Formula	Symmetry	Functional	Closest Sr–Rh contact distance [angstrom]	Closest Sr–Ag contact distance [angstrom]
Ag2RhSr6	P21/c	r2SCAN	2.90	3.26